When Ge substituting for As (9-fold site) in SrRh6As4 [P-6m2] (1 in 12) is calculated with HSE06, the energy of substitution is -0.31 eV.

We ran AM05 on a P atom occupying a N lattice site (next to 1 Ge and 3 Si) in ordered Sn<sub>0.5</sub>GeSi<sub>1.5</sub>N<sub>4</sub> [No. 166] (substituted fraction x = 1/16) (remark: doubtful: it includes the strain energy of another functional's geometry) and found that its energy of substitution is 2.77 eV.

When a P atom occupying a C lattice site in Sc<sub>5</sub>C [No. 166] (substituted fraction x = 1/4) is calculated with TM (remark: doubtful: it includes the strain energy of another functional's geometry), the energy of substitution is -0.60 eV.

When a Ga atom occupying a Zn lattice site in chalcopyrite zinc silicon arsenide (substituted fraction x = 1/8) is calculated with MACE-MPA-0 (machine-learned potential), the energy of substitution is -0.01 eV.

We ran PBEsol on a Ga atom occupying an Al lattice site (next to 6 Ag, 7 Al and 1 Y) in YAg<sub>5</sub>Al<sub>7</sub> [No. 5] (substituted fraction x = 1/14) and found that its energy of substitution is -0.02 eV.

When a Ge atom occupying a Bi lattice site (next to 1 Sb and 5 Se) in Bi<sub>3</sub>SbSe<sub>3</sub> [No. 11] (substituted fraction x = 1/12) is calculated with PBEsol, the energy of substitution is 0.83 eV.

We ran PBEsol on a Si atom occupying a Sn lattice site (site 1 of 2) in YRu<sub>4</sub>Sn<sub>6</sub> [No. 121] (substituted fraction x = 1/18) and found that its energy of substitution is -0.26 eV.

We ran HSE06 on a Si atom occupying a C lattice site in Hf<sub>4</sub>GaGeC<sub>2</sub> [No. 187] (substituted fraction x = 1/8) and found that its energy of substitution is 3.24 eV.

When a Cd atom occupying an Al lattice site (site 2 of 3) in La<sub>2</sub>PtCu<sub>3</sub>Al<sub>4</sub> [No. 115] (substituted fraction x = 1/16) is calculated with SevenNet-0 (machine-learned potential), the energy of substitution is 0.72 eV.

When an Ag atom occupying a Ni lattice site (11-fold site) in Ni<sub>5</sub>Si<sub>2</sub> [No. 10] (substituted fraction x = 1/20) is calculated with r2SCAN, the energy of substitution is 1.52 eV.

We ran mBEEF on a N atom occupying an O lattice site (next to 2 Te) in calcium tellurate [No. 60] (substituted fraction x = 1/32) (remark: doubtful: it includes the strain energy of another functional's geometry) and found that its energy of substitution is 4.58 eV.

We ran PBEsol on a vanadium atom occupying a Ta lattice site in AlB2-type tantalum diboride [No. 191] (substituted fraction x = 1/8) and found that its energy of substitution is -0.19 eV.